ZrO2 (polar orthorhombic Pca2₁) doped with Y on 12.5% of the cation sublattice and charge-balanced by vacancies on 3.12% of O sites, clamped to the polar phase's (001) plane at -2% biaxial strain, in its own lowest orientation, one quasi-random Zr28Y4O62 cell; r²SCAN+rVV10; mean net Bader charge of Y: 2.25 e; mean net Bader charge of Zr: 2.67 e; mean net Bader charge of O: -1.35 e
palladium silicide (P-62m), rhenium diffusion by exchange with a vacancy, on Pd's site, paired with a vacancy of Pd; PBEsol on r²SCAN geometries (remark: the same calculation in r2SCAN missed its lab check); activation energy of diffusion at a fixed vacancy concentration: 1.33 eV
reaction NiCpN* → NiN* + (Cp)* on Al-terminated NiAl(100); harmonic transition-state theory on RPBE//rev-vdW-DF2 (remark: no saddle, and the path may rise further); log10 of the rate constant of the forward reaction in s⁻¹ at 200 °C: 10.6; log10 of the rate constant of the forward reaction in s⁻¹ at 300 °C: 11.0; log10 of the rate constant of the forward reaction in s⁻¹ at 400 °C: 11.3; log10 of the reverse rate coefficient in s⁻¹ per surface site at 300 °C, for unit coverages of the reacting species: 6.8
gaseous AsH2(NMe2), name: (dimethylamino)arsine; binary-encounter-Bethe (BEB) theory on G0W0 levels//ωB97X-D3(BJ) (remark: not checked against measurements); total ionisation cross section σ_ion for 10 eV electrons: 0.197 Å²; total ionisation cross section σ_ion for 12 eV electrons: 0.874 Å²; total ionisation cross section σ_ion for 15 eV electrons: 2.35 Å²; total ionisation cross section σ_ion for 20 eV electrons: 5.40 Å²; total ionisation cross section σ_ion for 30 eV electrons: 9.70 Å²; total ionisation cross section σ_ion for 50 eV electrons: 12.9 Å²
alpha-tellurium dioxide (P4_12_12), iridium on the tellurium site; r²SCAN with HSE06 band edges (remark: a further charge may be stable); upper limit of the stable charge-state range: 2 e
low-density amorphous structure of InGaZnO4 at 5.53 grams per cubic centimetre, O atom (neighbours In at 2.11 Å (which has 6 O), In at 2.16 Å (6 O), In at 2.17 Å (6 O), In at 2.21 Å (6 O)), defect-free, quenched sample 6, 1 eV broadening, energy scale calibrated to ZnO's measured peak; LAK with a full core hole on r²SCAN geometries (remark: such values missed their lab check; a learned potential made the glass); O K-edge absorption onset at a cross section of 0.25 Mb: 532.05 eV; O K-edge absorption centroid position in the 528–548 eV window: 538.28 eV; photon energy of the 1st of 2 absorption maxima at the oxygen K edge: 533.8 eV; position of the 2nd of 2 oxygen K-edge absorption peaks: 538.5 eV
gallium nitride, pair made of manganese on the gallium site and fluorine on the nitrogen site, net spin 4 μB at charge 0 and 5 μB at charge -1; HSE06 hybrid DFT (remark: one charge is never the lowest (negative U); may be a broken-symmetry spin state; it has rearranged away from the named sites); configuration coordinate displacement ΔQ for the 0/-1 transition: 5.25 amu^½ Å; max. atomic displacement, 0/-1: 0.59 Å
SnS-structured monolayer SnGeSSe with Ge and S uppermost and Sn and Se lowermost, in a form with no polar shift, on its own relaxed lattice; r²SCAN+rVV10 (remark: not checked against measurements); energy referenced to the polar state: 253.01 meV per 4-atom cell
SiO2/Si0.5Ge0.5(001) strained to Si, Si dangling bond (backed by two Si and one Ge, a centre of the Pb family) near the interface, 0.9 Å into the Si0.5Ge0.5 from interface 1, total charge 0, reaction: Si• + HCl → Si-Cl + H; LC-ωPBE + transition-state theory with a kT/h prefactor (remark: one path at one site in one model; a route with other bond changes is lower; the released atom ends up bonded, not free; not checked against measurements); log10(k_f/s⁻¹) with zero-point energy correction at 125 °C: 4.6; log10(k_f/s⁻¹) with zero-point energy correction at 400 °C: 8.2
Co diffusion along the Σ7 (21-30)[0001] symmetric tilt grain boundary in hcp Ru; r2SCAN meta-GGA (remark: this method missed its lab check); ΔE_sub of Co relative to the most stable Co state there: 0.00 eV; relative energy of the substitutional Co–vacancy pair on Ru sites, referenced to the most stable Co state there: 0.87 eV; ΔE_int for Co (interstitial or interstitialcy, relative to the most stable Co state there): 0.70 eV
hydroxylated α-Al2O3(0001) slab bearing 15.3 bridging OH per square nanometer of surface, band of the antisymmetric C-H stretch of CH2 bonded to C and Ru (2 modes per cell) at the reacting site after the step Ru(dmbd)(CO)3 → Ru(dmbd)(CO)2* + CO (dmbd = 2,3-dimethylbutadiene), 1.4 nm² cell; DFT (PBEsol) (remark: such values missed their lab check in r2SCAN+rVV10; the product may have lower forms); harmonic band position averaged over modes with intensities as weights: 3079 cm^-1
cobalt (Fm-3m), suspended 1.27 nm diameter [110]-oriented nanowire, 30 atoms per repeat, 300 K, current along the wire; r²SCAN on rescaled PBEsol geometries (remark: not checked against measurements); conductance in the ballistic limit (Fermi energy shifted by -0.2 eV): 19.8 G₀; conductance in the ballistic limit (Fermi energy shifted by -0.1 eV): 21.0 G₀; conductance in the ballistic limit (Fermi energy shifted by +0.1 eV): 20.6 G₀; conductance in the ballistic limit (Fermi energy shifted by +0.2 eV): 20.3 G₀
amorphous SiO2 with 4.1 F per nm², C atom (bonded to 2 H and 2 C; C-C 1.52 to 1.53 Å) of intact adsorbed BuPO3H2, coverage 0.69 per nm²; PBEsol ΔSCF on r²SCAN+rVV10 geometries (remark: not checked against measurements; one small patch, and a learned potential made the glass; the surface is metastable, as it has a lower form); core-level C 1s binding-energy shift (relative to C bonded to 2 H and 2 C in gaseous BuPO3H2, 1.52 and 1.53 Å from its heavy neighbours): 0.42 eV
a-In–Ga–Zn–O with cation ratio In:Ga:Zn = 2:1:3, In atom (bonded to 6 O; 3.30 Å from the defect) at interstitial H (charge -1; as H on metal; nearest metals Ga at 1.6 Å, In at 1.9 Å, Zn at 2.7 Å, Zn at 3.0 Å and Ga at 3.2 Å); r2SCAN meta-GGA (remark: not checked against measurements; a learned potential made the glass; usually not the lowest form at this charge; without the cell's charged background, about 0.2 eV higher per unit of positive charge; with the core hole its sign may differ); In 1s binding energy shift without final-state effects, relative to the In average in the defect-free film: -0.34 eV; initial-state In 1s core-level binding energy shift relative to the same atom in the defect-free structure: -0.40 eV
4H-silicon carbide, pair made of fluorine on the carbon site and a carbon-on-silicon antisite, on the hexagonal site of Si and the quasi-cubic site of C, net spin 0 μB at charge +3 and 1 μB at charge +2, in a metastable form at charge +3; HISS; configuration coordinate displacement ΔQ for the +3/+2 transition: 0.65 amu^½ Å; max. atomic displacement, +3/+2: 0.07 Å
hafnon (hafnium silicate), pair made of phosphorus on the silicon site and fluorine on the oxygen site, charge -1, spin 1/2, about C1 symmetry, nucleus: F with 2 Hf at 2.06 to 2.21 Å and 1 O at 2.36 Å, part of the defect, 2.65 Å from the atom with the most spin; r²SCAN on HSE06 geometries (remark: this charge is never the stable one; in a test radical the isotropic part was over 25% off the all-electron value); a_iso(¹⁹F): 200 MHz; anisotropic hf coupling A_aniso of ¹⁹F (A∥ = A_iso + 2A_aniso): 19.5 MHz
OH⁻ attack on a SiF3-Ge(GeH3)3 cluster representing SiGe with Si–Ge bond rupture in aqueous medium, 3 further explicit waters, etchant at 1 mol/L, associative path; r²SCAN-D4/SMD//B3LYP-D4 (remark: this method missed its lab check; rough, as its top isn't a saddle; ωB97M-V's barriers for Ge and SiGe are far above those from measured etch rates); ΔG‡ at 25 °C (maximum rise in G from the reactants or any prior minimum): 36.0 kJ mol⁻¹; log10(k_Eyring/s⁻¹) per bond at 25 °C with 1 mol/L etchant: 6.5
a-In–Ga–Zn–O with cation ratio In:Ga:Zn = 3:1:1, Ga atom (bonded to 4 O and 1 H; to 6 O without the defect; 2.14 Å from the defect) at an O vacancy holding two H (charge 0; as two H on metals; the missing O was bonded to 1 In and 2 Ga; nearest metals Ga at 2.0 Å, Ga at 2.2 Å, In at 2.7 Å, In at 3.4 Å and In at 3.6 Å); r2SCAN meta-GGA (remark: such values missed their lab check; a learned potential made the glass); NQCC C_Q for Ga-71: 30.7 MHz; asymmetry η_Q of the quadrupole coupling tensor: 0.28
amorphous In2O3, O atom (bonded to 3 In; 3.11 Å from the defect) at an O vacancy with one H 2.8 Å away (charge -1; as H on metal; the missing O was bonded to 4 In; the metals nearest to the vacant site are In at 1.8 Å, In at 2.1 Å, In at 2.1 Å, In at 2.6 Å and In at 3.7 Å); r2SCAN meta-GGA (remark: not checked against measurements; a learned potential made the glass; it may ionize in a larger cell; metals trap two of the electrons, and in HSE06 such forms are almost never as stable as charge +1; without the cell's charged background, about 0.2 eV higher per unit of positive charge; with the core hole its sign may differ); O 1s binding energy shift without final-state effects, relative to the O average in the defect-free film: -0.24 eV; initial-state O 1s core-level binding energy shift relative to the same atom in the defect-free structure: 0.01 eV
HF-induced splitting of Ga(OH)2(H2O)-PH2 (GaP model cluster) at its Ga–P bond under aqueous conditions, 3 further explicit waters, etchant at 1 mol/L, an alternative to the lowest path found, a path on which the metal first binds the new group; ωB97M-V/SMD//B3LYP-D4 (remark: this method missed its lab check; the metal has fewer neighbors than in many solids, so may react far more easily than its film; the metal may hold too few waters; ωB97M-V's barriers on metals are below measured ones); ΔG‡ at 25 °C (maximum rise in G from the reactants or any prior minimum): 75.8 kJ mol⁻¹
bare Cu(110) surface, ordered monolayer of the amine C10H6F17N (R-NH2 → RNH2*, R = 1H,1H,2H,2H-perfluorodecyl); rev-vdW-DF2 (remark: this kind of calculation missed its lab check); coverage Γ of lowest E per molecule (tested at 2.79, 3.19 and 3.72): 3.72 molecules/nm²
β-gallium oxide (C2/m), rhenium on the gallium site, charge +1, spin 3/2, on the Ga site with 6 O at a mean 2.00 Å, about Cs symmetry, nucleus: Ga with 6 O at 1.91 to 2.14 Å, 3.15 Å from the atom with the most spin, mean of 2 alike; r²SCAN on HSE06 geometries (remark: the isotropic part lacks core polarization; in a test radical the isotropic part was over 25% off the all-electron value); Fermi contact term for ⁶⁹Ga: 43.1 MHz; axial hyperfine coupling constant b of ⁶⁹Ga (with A∥ = a + 2b): 1.08 MHz
a-In–Ga–Zn–O with cation ratio In:Ga:Zn = 1:3:2, O atom (neighbours Ga at 1.87 Å (which has 4 O), Ga at 2.05 Å (3 O), In at 2.23 Å (6 O), In at 2.23 Å (6 O); 3.35 Å from the defect) at an O vacancy holding one H (charge -1; as H on metal; the missing O was bonded to 2 Ga and 1 Zn; nearest metals Ga at 1.6 Å, Zn at 1.7 Å, Ga at 1.9 Å, Ga at 2.9 Å and Zn at 3.4 Å); r2SCAN meta-GGA (remark: such values missed their lab check; a learned potential made the glass; it may ionize in a larger cell; metals trap two of the electrons, and in HSE06 such forms are almost never as stable as charge +1); ¹⁷O C_Q: -2.06 MHz; asymmetry η_Q of the quadrupole coupling tensor: 0.43
gaseous GeCl3(NSi2H6), name: trichloro(disilylamino)germane; binary-encounter-Bethe (BEB) theory on G0W0 levels//ωB97X-D3(BJ) (remark: not checked against measurements); Maxwellian electron-impact ionization rate coefficient at T_e = 2 eV: 3.7e-16 m³/s; Maxwellian electron-impact ionization rate coefficient at T_e = 3 eV: 3.9e-15 m³/s; Maxwellian electron-impact ionization rate coefficient at T_e = 5 eV: 2.9e-14 m³/s; Maxwellian electron-impact ionization rate coefficient at T_e = 10 eV: 1.6e-13 m³/s
A-type lanthanum oxide, pair made of strontium on the lanthanum site and silicon on the lanthanum site, in its lowest form at each charge; r2SCAN meta-GGA (remark: its two charges lie on unlike sites or axes; not checked against measurements); (0/2-) charge transition level above the VBM: 4.10 eV; ∂(ε(0/-2) − E_VBM)/∂P: 31 meV/GPa; ∂(E_CBM − ε(0/-2))/∂P: -29 meV/GPa
ordered In0.25Al0.75P (P-43m), strontium on the aluminum site, an ordered alloy; HSE06 hybrid DFT (remark: not checked against measurements); full width at half maximum of the emission band at 300 K for electron capture at charge 0: 0.29 eV
zirconium silicate (I4_1/amd), pair made of nitrogen on the oxygen site and nitrogen on the oxygen site, charge -1, spin 1/2, about C1 symmetry, nucleus: Zr with 7 O at 2.13 to 2.30 Å and 1 N at 2.16 Å, 2.16 Å from the atom with the most spin; DD-PBE0 on HSE06 geometries (remark: this charge is never the stable one; the isotropic part lacks core polarization); ⁹¹Zr anisotropic hyperfine coupling constant b (A∥ = a + 2b): -1.14 MHz
Ag_W in a-W50Si20N30, mean over sites; r2SCAN meta-GGA (remark: not checked against measurements; a learned potential made the glass; only 1 site gave a value; sites were chosen for an easy hop of the host's atom); E_bind to an adjacent W vacancy (> 0 for attraction): 0.53 eV; vacancy-mechanism activation energy referenced to W self-diffusion, ΔE_m − E_b with E_b positive for attraction: -2.31 eV
niobium (Im-3m), self-supporting film (orientation (111), thickness 1.82 nm), 19 atomic layers; r2SCAN meta-GGA (remark: this method missed its lab check on elements' work functions; magnetic here, unlike the bulk, perhaps spuriously); workfunction ϕ: 3.80 eV
amorphous GeS2, reaction S-S + HCl → S-Cl + H-S of one molecule with one S-S bond, at one 2.06 Å bond picked for a low product, with the attacked S bonded to 1 S and 1 Ge, and the leaving S to 1 S and 1 Ge at an angle of 114° to the bond; r²SCAN on r²SCAN+rVV10 geometries (remark: barely checked against measurements; a learned potential made the glass; probably about 0.2 eV too low, to judge by coupled cluster on molecules); relative TS energy ΔE_TS (w.r.t. the gas-phase reactant and guest-free glass): 1.85 eV; reaction barrier measured from the molecule's most stable state beside the bond: 2.09 eV
ordered Hf0.5Zr0.5O2 (Pc), pair made of hydrogen in an interstitial position and lanthanum on the zirconium site, polar orthorhombic phase, Hf and Zr in alternate (001) planes, charge 0, atom: O with 1 Hf at 2.02 Å, 1 Zr at 2.07 Å and 1 La at 2.21 Å, 2.2 Å from the defect; r²SCAN ΔSCF (remark: such values missed their lab check); oxygen 1s core-electron binding energy minus its value at the same site in the defect-free lattice: -0.26 eV; O 1s core-level binding energy shift relative to the average over O sites in the perfect crystal: -0.48 eV; initial-state contribution to the O 1s core-level shift relative to the same site in the perfect crystal: -0.34 eV; final-state term of the O 1s CLS (referenced to the equivalent site in the defect-free bulk): 0.08 eV
clean GaAs(110) surface, Cl atom (bonded to Cl, and to Ga of the surface) of intact adsorbed Cl2, coverage 0.74 per nm²; r²SCAN on r²SCAN+rVV10 geometries (remark: at best metastable, as a reacted form is lower; less sure, as electrons probably drifted into a level that the hole pulls down); Bader atomic charge q(Cl) in the core-hole final state, hole charge counted: 0.09 e; screening electrons gained by the adsorbate with the core hole (Bader count, which overstates charge transfer): 0.66